Calculations on the aqueous cleavage of the Si-O bond of Si-OH at a corner of the cage Si4O6, whose other corners bear H (a cluster model of SiO2) by water (helped by H3PO4) (3 further explicit waters, etchant at 1 mol/L, associative path) with LC-ωPBE-D3(BJ)/SMD//B3LYP-D4 (remark: this method missed its lab check; a structure keeps a stray imaginary mode) yield a Gibbs free energy of the second intermediate (adduct) relative to the separated reactants at 25 °C of 52.0 kJ/mol. With ωB97M-V/C-PCM//B3LYP-D4, we obtain for the aqueous oxidation of the Si-H bond of Si(OSiH3)(SiH3)2-H (a cluster model of silicon's native oxide) by H2O2 with F⁻ (3 further explicit waters, etchant at 1 mol/L, its parts already together, multistep oxidation) (remark: this method missed its lab check; the change with temperature is unreliable) a log₁₀(k$_{TST}$/s⁻¹) per bond (80 °C, [preassociated etchant] = 1 M) of -2.3. With optB88-vdW on rev-vdW-DF2 geometries, we obtain for an ordered monolayer of the alcohol C8H18O (R-OH → RO* + ½ H2, R = octyl) on bare (111)-oriented iridium surface (3.93 molecules per nm², 1 per cell) (remark: this kind of calculation missed its lab check; such changes were mostly too negative; noisy by about 0.05 eV) a work function difference (coated minus uncoated) of -1.17 eV. With DFT (r2SCAN), we obtain for substitutional Ge on the Cd site in zinc-blende cadmium(II) telluride (F$\bar{4}$3m) (charge +2, atom: Cd with 4 Te at 2.81 to 2.98 Å, 4.7 Å from the defect) a ground-state partial charge on cadmium from Bader analysis of 0.60 e and a Δq$_{Bader}$(Cd) relative to the pristine bulk of 0.00 e. With HSE06 on r2SCAN geometries, we obtain for an In atom (bonded to 6 O; 3.40 Å from the defect) at an O vacancy holding one H (charge -1; as H on metal; the missing O was bonded to 4 Zn; nearest metals Zn at 1.6 Å, Zn at 1.6 Å, Zn at 1.8 Å, Zn at 2.1 Å and Zn at 3.3 Å) in amorphous indium-zinc oxide (1:2 In:Zn) (remark: such values missed their lab check, which had only other elements; a learned potential made the glass; it may ionize in a larger cell; metals trap two of the electrons, and in HSE06 such forms are almost never as stable as charge +1) a C_Q(¹¹⁵In) of -66 MHz. With optB88-vdW//rev-vdW-DF2, we obtain for the loss of one I atom from adsorbed SiCl$_2$I to the Co/Si-terminated CoSi$_2$(110) surface, leaving SiCl$_2$* and I* (remark: not checked against measurements) a reaction energy with each species adsorbed separately of 0.01 eV. With r2SCAN with half a core hole, we obtain for an O atom (of a hydroxyl; neighbours In at 2.08 Å (which has 5 O), In at 2.10 Å (5 O); H at 0.997 Å; 1.0 Å from the defect) at interstitial H (charge +1; as a hydroxyl; nearest metals Zn at 2.5 Å, In at 2.6 Å, In at 2.7 Å, In at 3.1 Å and Zn at 3.1 Å) in amorphous indium-zinc oxide (2:1 In:Zn) (remark: such values missed their lab check; a learned potential made the glass; includes a lasting rearrangement of the glass) an E$_{onset}$(with defect) − E$_{onset}$(without defect) for the same atom's O K-edge absorption of 1.21 eV and an O K-edge NEXAFS centroid shift referenced to the same atom without the defect of 1.29 eV. Calculations on Ta in an interstitial position in wurtzite gallium mononitride (P6$_3$mc) (net spin 1 μB at charge +4 and 0 μB at charge +3, in a metastable form at charge +3) with HSE06 + one-dimensional multiphonon theory (remark: the same atoms are lower as another defect; other routes probably dominate; such values missed their lab check badly, and real capture can be far faster) yield a direct nonradiative multiphonon electron capture cross section at T = 300 K, initial charge state +4 of 3.4e-18 cm², a direct nonradiative multiphonon electron capture cross section at T = 150 K, initial charge state +4 of 2.5e-18 cm², a direct nonradiative multiphonon electron capture cross section at T = 450 K, initial charge state +4 of 7e-18 cm², an electron capture coefficient C$_n$ at 300 K by direct multiphonon capture, initial charge state +4 of 8.9e-11 cm³/s and an E$_a$ of the electron capture cross section around 300 K, defect initially in charge state +4 of 0.03 eV. Calculations on trisilylamine adsorbed on fluorinated bixbyite In2O3(111), with 3.4 bridging F per nm² (coverage 0.56 per nm², reacted: split into Si3NH8 (on O) and H (on O), 1 Si-H bond opened) with r2SCAN+rVV10 (remark: not checked against measurements; electrons probably enter the slab's conduction band, so it's sensitive to the cell and method; other products may be lower) yield a reactive adsorption energy E$_{ads}$ vs. gas-phase adsorbate (more negative = stronger binding) of -2.21 eV. With r2SCAN+rVV10//rev-vdW-DF2, we obtain for surface dissociation of adsorbed O$_2$ to 2 adsorbed O atoms on the aluminum-terminated (100) facet of NiAl (remark: not checked against measurements) a reaction energy with each species adsorbed separately of -4.73 eV. With DFT (r2SCAN), we obtain for indium monoarsenide (F$\bar{4}$3m) (under a constant hydrostatic tension of 2 GPa, in shear on (111) along [11-2], other stresses relaxed, stress and strain counted from the hydrostatic state) a strain enthalpy at 1.4% shear strain of 0.4 meV/atom, a strain enthalpy at 3.5% shear strain of 2.5 meV/atom, a strain enthalpy at 7% shear strain of 9.6 meV/atom, a strain enthalpy at 10.5% shear strain of 20.8 meV/atom, a strain enthalpy at 14% shear strain of 35.7 meV/atom and a strain enthalpy at 17.5% shear strain of 53.6 meV/atom. Calculations on an N atom (bonded to 2 C and Si, and to Ta of the surface; one of 2 alike) of intact adsorbed SiMe2(NMe2)2 on bare (110)-oriented tantalum surface (coverage 0.81 per nm²) with r2SCAN on r2SCAN+rVV10 geometries (remark: at best metastable, as a reacted form is lower) yield a Bader effective charge of nitrogen in the ground state of -1.50 e, a Bader charge of N with the core hole (hole charge included) of -1.33 e and a Bader electron gain ΔN of the adsorbate in response to core ionization (overestimates the transferred charge) of 0.44. Calculations on substitutional vanadium on the Si site next to a C self-interstitial in 4H-carborundum (4H polytype, charge +1, spin 1, on the quasi-cubic site of Si, about C3v symmetry, nucleus: V with 5 C at 1.75 to 2.24 Å and 3 Si at 2.58 Å, part of the defect and with the most spin) with hybrid DFT (HSE06) (remark: not checked against measurements; the ground state is unsure) yield a quadrupole coupling constant e²qQ/h for ⁵¹V of 8.01 MHz and an electric field gradient asymmetry parameter of 0.00. With collision-limit rate theory on ωB97M-V//ωB97X-D3(BJ), we obtain for the metathesis reaction TaHF$_4$ + BH$_3$ → TaH$_2$F$_3$ + BH$_2$F in the gas phase (remark: not checked against measurements; no saddle was found, and the real rate may be far lower; the pair may be trapped as a complex) a log₁₀ of an upper limit to the reaction efficiency per collision at 100 °C in the high-pressure limit of -4.5, a log₁₀ of an upper limit to the reaction efficiency per collision at 200 °C in the high-pressure limit of -3.4, a log₁₀ of an upper limit to the reaction efficiency per collision at 300 °C in the high-pressure limit of -2.8 and a log₁₀ of an upper limit to the reaction efficiency per collision at 400 °C in the high-pressure limit of -2.3. Calculations on the 180° domain wall on (010) in polar orthorhombic (Pca21) Hf$_{0.250}$Zr$_{0.750}$O$_2$ (with the tetragonal pattern reversed and the polar layers in register, which is locally Pbca, one random arrangement of 168 sites) with PBEsol on r2SCAN+rVV10 geometries (remark: not checked against measurements) yield a σ$_{DW}$ of -21 mJ/m². With DFT (r2SCAN), we obtain for La on Hf's site next to interstitial H in HfO2 (Pca21) (charge 0, C1 symmetry) a length of the defect's H-O bond of 0.972 Å, a d(H···O) from the defect H to the closest acceptor it faces of 1.913 Å and a net integrated spin magnetization of 0 Bohr magnetons.